Simulation summary

Within r²SCAN, tetragonal Ba6SiGeO2 (I-42m) (remark: doubtful: the gap is so narrow that the bands may be inverted) is found to have a hole effective mass (harmonic mean over directions) of 0.210 m₀.
Within rSCAN, monoclinic Lu2Ge2O7 (C2/m) is found to have a hole effective mass (harmonic mean over directions) of 2.735 m₀.
triclinic SrAu2SnSe3S (P1) was studied in MVS, where its hole effective mass (harmonic mean over directions) equals 0.431 m₀.
Within MS-PBEl, orthorhombic Sr8BiSb3O2 (Amm2) is found to have a hole effective mass (harmonic mean over directions) of 0.294 m₀.
orthorhombic ScTaN2O (Ima2) was studied in MVS, where its hole effective mass (harmonic mean over directions) equals 0.432 m₀.
trigonal Ca2SCl2 (P-3m1) was studied in HSE06+D3, where its hole effective mass (harmonic mean over directions) equals 1.002 m₀.
Within PBEsol+U, cubic LaCrCl6 (Fm-3m) (remark: doubtful) is found to have a hole effective mass (harmonic mean over directions) of 1.845 m₀.
rhombohedral Cs3Na3As2 (R-3m) was studied in r2SCAN-L (remark: doubtful), where its hole effective mass (harmonic mean over directions) equals 1.886 m₀.
Within rev-vdW-DF2, rhombohedral YInSe3 (R3m) is found to have a hole effective mass (harmonic mean over directions) of 0.472 m₀.
Within PBEsol, tetragonal Rb2ZrBr5Cl (I4mm) (remark: doubtful) is found to have a hole effective mass (harmonic mean over directions) of 1.119 m₀.
Within r2SCAN+SOC, H4NI phase III (remark: doubtful) is found to have a hole effective mass (harmonic mean over directions) of 0.951 m₀.
TaNbS5 (C2) was studied in r²SCAN, where its hole effective mass (harmonic mean over directions) equals 0.491 m₀ and its mixing enthalpy with respect to C2/c Ta2S5 and C2/c Nb2S5 equals 0.543 meV per atom.
trigonal Ba3AsPO2Se6 (P3m1) was studied in revTPSS (remark: doubtful), where its hole effective mass (harmonic mean over directions) equals 0.660 m₀.
CuTa2O6 (Imm2) was studied in PBEsol, where its hole effective mass (harmonic mean over directions) equals 2.055 m₀, its arithmetic mean of the Voigt and Reuss shear moduli equals 87.83 GPa, its Young's modulus E in the Hill approximation equals 224.6 GPa, its maximum local spin moment equals 0.577 μ_B, its polycrystalline Poisson's ratio ν (Hill average) equals 0.279 and its v_L (polycrystal) equals 5.977 km s⁻¹.
monoclinic Mg2GeSi2O8 (C2/m) was studied in PBEsol (remark: doubtful), where its hole effective mass (harmonic mean over directions) equals 5.902 m₀.
Within PBEsol, orthorhombic SrScAgSSe2 (Cmcm) is found to have a hole effective mass (harmonic mean over directions) of 0.366 m₀, an arithmetic mean of the Voigt and Reuss shear moduli of 32.31 GPa, a Young's modulus E in the Hill approximation of 81.99 GPa, a highest Γ-point phonon frequency of the simulation cell of 287.8 1/cm, a polycrystalline Poisson's ratio ν (Hill average) of 0.269 and a v_L (polycrystal) of 4.356 km s⁻¹.
WZ AlAs was studied in TPSS, where its hole effective mass (harmonic mean over directions) equals 0.316 m₀ and its median energy of optical excitations equals 4.468 eV.
A free-standing 2D crystal of triclinic HgVO3 (P-1) (2L) was studied in rVV10, where its hole effective mass (harmonic mean over directions) equals 1.242 m₀.
Within mBJ, InGa2Al3Sb6 (R3) is found to have a hole effective mass (harmonic mean over directions) of 0.175 m₀.
orthorhombic Cs5KS6 (Amm2) was studied in TPSS (remark: doubtful), where its hole effective mass (harmonic mean over directions) equals 3.118 m₀.
tetragonal CsRbH2Br4 (I422) was studied in r²SCAN (remark: doubtful), where its hole effective mass (harmonic mean over directions) equals 1.230 m₀.
monoclinic Y2Sc4AlIn3N10 (C2) was studied in PBEsol, where its hole effective mass (harmonic mean over directions) equals 0.595 m₀ and its mixing enthalpy with respect to C2/m YSc2In2N5 and C2/m YSc2Al2N5 equals 12.11 meV per atom.
Within PBEsol, monoclinic AgInSe2O8 (C2/m) (remark: doubtful) is found to have a hole effective mass (harmonic mean over directions) of 3.275 m₀.
A free-standing 2D crystal of triclinic Sb2S3 (P-1) (2L) was studied in rVV10 (remark: doubtful), where its hole effective mass (harmonic mean over directions) equals 1.658 m₀.
Within r2SCAN+rVV10, tetragonal KTaN2 (I-42d) is found to have a hole effective mass (harmonic mean over directions) of 0.979 m₀.
In experiments on AlSb (zincblende, F-43m), the hole mass is 0.4 m_e (300 K). Within TASK, tetragonal AlSb (P42/mnm) is found to have a hole effective mass (harmonic mean over directions) of 0.355 m₀.
monoclinic Na2LaSbS4 (P2/m) was studied in TASK, where its hole effective mass (harmonic mean over directions) equals 0.634 m₀.
rhombohedral CsClF6 (R-3m) was studied in PBEsol+D3 (remark: doubtful), where its hole effective mass (harmonic mean over directions) equals 6.438 m₀.
monoclinic K4Pt2Te3Se (Cm) was studied in PBEsol, where its hole effective mass (harmonic mean over directions) equals 1.428 m₀ and its mixing enthalpy with respect to Immm K2PtTe2 and Immm K2PtSe2 equals 9.330 meV per atom.
Within r²SCAN, orthorhombic Cs2PtBi2 (Cmcm) (remark: doubtful) is found to have a hole effective mass (harmonic mean over directions) of 1.141 m₀.
Within r2SCAN+D3(BJ), K4InBr5 (I4/m) is found to have a hole effective mass (harmonic mean over directions) of 0.820 m₀.
monoclinic MgPb7Se4S4 (Cm) was studied in r²SCAN, where its hole effective mass (harmonic mean over directions) equals 0.275 m₀ and its mixing enthalpy with respect to C2/m MgPb7Se8 and C2/m MgPb7S8 equals 6.938 meV per atom.